Calculated properties

Calculations on an H atom (neighbours In at 1.84 Å (which has 4 O), In at 1.91 Å (5 O); nearest O at 2.52 and 2.77 Å) at an O vacancy with one H 2.4 Å away (charge 0; as H on metal; the missing O was bonded to 2 In, 1 Ga and 1 Zn; the metals nearest to the vacant site are In at 2.0 Å, In at 2.0 Å, In at 2.6 Å, In at 3.3 Å and Ga at 3.5 Å) in amorphous phase of In-Ga-Zn-O with 5:1:3 cation stoichiometry with LAK on r2SCAN geometries (remark: not checked against measurements; a learned potential made the glass; the structure isn't a minimum in HSE06; it may ionize in a larger cell; this form is never the stable one in HSE06) yield a ¹H a<sub>iso</sub> of 29.6 MHz, a ¹H hyperfine coupling tensor principal component (smallest in magnitude) of 28.2 MHz, a principal ¹H hyperfine coupling constant of intermediate magnitude of 28.5 MHz and a ¹H A-tensor principal value (largest by absolute value) of 32.2 MHz.

Calculations on a vacancy of Si in ZrSiO4 (space group I41/amd) (charge 0, spin 1, about C1 symmetry, nucleus: O with 1 O at 1.20 Å and 2 Zr at 2.46 to 2.68 Å, 1.2 Å from the atom with the most spin) with DD-PBE0 on HSE06 geometries (remark: a lower, rearranged state exists; the state is in doubt) yield an isotropic ¹⁷O HFCC of -34.3 MHz, a uniaxial hyperfine constant b of the oxygen-17 nucleus (A∥ = a + 2b) of 38.1 MHz, an electric quadrupole interaction constant eQV_zz/h of O-17 of -10.1 MHz and a Voronoi spin population of the atom of 0.819 electrons.

With r2SCAN+rVV10, we obtain for the reaction Si-H + NH3 → Si-NH2 + H2 of one molecule with one Si-H bond in Si-rich hydrogenated amorphous silicon nitride (a-SiN:H, 13 at.% H, Si<sub>52</sub>N<sub>56</sub>H<sub>16</sub> supercell) (at one 1.49 Å bond picked for a low product, with the attacked Si bonded to 1 H, 2 N and 1 Si, and the leaving H to 1 Si) (remark: the glass is a bond-switching model) a ZPE correction to the energy of the reactant complex (relative to the isolated molecule and pristine glass) of 0.08 eV, a ZPE correction to the barrier measured from the separated reactants (free gas and empty glass) of -0.03 eV and a ZPVE correction to the reaction energy (free molecule and guest-free glass as reactants, by-product released to the gas phase) of -0.16 eV.

With DFT (r2SCAN), we obtain for H<sub>i</sub> in tetragonal molybdenum silicide MoSi<sub>2</sub> (space group I4/mmm) (in equilibrium with H<sub>2</sub> at 1 bar, compound phases excluded) (remark: not checked against measurements) a log10 of the hydrogen solubility (atoms per host atom) at 100 °C of -20.4, a log10 of the hydrogen solubility (atoms per host atom) at 400 °C of -12.9 and a log10 of the hydrogen solubility (atoms per host atom) at 800 °C of -9.3.

With PBEsol ΔSCF on r2SCAN+rVV10 geometries, we obtain for a Cl atom (bonded to Cl) of intact adsorbed Cl2 on pristine (0001) facet of β-phase Si<sub>3</sub>N<sub>4</sub> (at a coverage of 0.67/nm²) (remark: not checked against measurements; the surface is metastable, as it has a lower form; at best metastable, as a reacted form is lower; less sure, as electrons probably drifted into a level that the hole pulls down) a Cl 2p3/2 core-level shift (CLS) from Cl bonded to Cl in the free Cl<sub>2</sub> molecule of -3.52 eV.

With rev-vdW-DF2//r2SCAN+rVV10, we obtain for NF<sub>3</sub> on GaN(0001) with 75% of top Ga sites capped by NH<sub>2</sub> and 25% by NH<sub>3</sub> (associative (non-dissociative) adsorption at 0.95 nm⁻²) (remark: not checked against measurements; the slab has an unscreened polarization field) an adsorption energy, defined as E(adsorbate/surface) − E(surface) − E(free adsorbate) of -0.14 eV.

With DFT (r2SCAN), we obtain for Fe diffusion by exchange with a vacancy in hexagonal titanium aluminum carbide Ti<sub>2</sub>AlC (space group P6<sub>3</sub>/mmc) (Al-site substitutional–vacancy pair, vacancy also on the Al site) (remark: not checked against measurements; activation energies built on it missed their lab check) an E<sub>m</sub> in the (001) plane of 0.83 eV and a peak energy of the highest impurity–vacancy exchange step, measured from the most strongly bound impurity–vacancy pair of 0.43 eV.

Calculations on the band of the bend of OH bonded to Si (mixed with the Si-O stretch of OH bonded to Si; motion of the slab's own bonds; 2 modes per cell) at the reacting site before the step O-H* + MoCl5 → O-MoCl4* + HCl on hydroxylated (101) face of α-cristobalite SiO<sub>2</sub> with 4.9 OH nm⁻² present as single silanols (simulation cell of 1.6 nm²) with DFT (PBEsol) (remark: such values missed their lab check in r2SCAN+rVV10) yield a harmonic vibrational frequency (intensity-weighted average) of 992 cm⁻¹.